First-principles data

r2SCAN meta-GGA run on Ca2LaNi4In2 (C2/m) finished: unscreened plasma energy of free electrons = 3.55 eV, least unscreened plasma energy over polarisations = 2.52 eV, lowest plasmon = 11.51 eV, plasmonic quality −ε1/ε2 at 633 nm = 0.25, sunlight absorbed by an opaque piece = 40 %, daylight through a 10 nm film = 29 %
r2SCAN meta-GGA run on HfAgGe (I4/mmm) finished: unscreened plasma energy of free electrons = 4.04 eV, least unscreened plasma energy over polarisations = 3.41 eV, lowest plasmon = 14.26 eV, sunlight absorbed by an opaque piece = 49 %, daylight through a 10 nm film = 27 %, width of hyperbolic range = 0.00 eV
r2SCAN meta-GGA run on MgAu2Ga3 intermetallic (Immm) finished: unscreened plasma energy of free electrons = 5.29 eV, least unscreened plasma energy over polarisations = 4.23 eV, lowest plasmon = 14.00 eV, plasmonic quality −ε1/ε2 at 633 nm = 0.46, sunlight absorbed by an opaque piece = 29 %, daylight through a 10 nm film = 16 %
r2SCAN meta-GGA run on LaIrCuGe2 (lanthanum iridium copper germanide) (I-4m2) finished: unscreened plasma energy of free electrons = 4.28 eV, least unscreened plasma energy over polarisations = 3.65 eV, lowest plasmon = 14.49 eV, sunlight absorbed by an opaque piece = 46 %, daylight through a 10 nm film = 35 %, width of hyperbolic range = 0.00 eV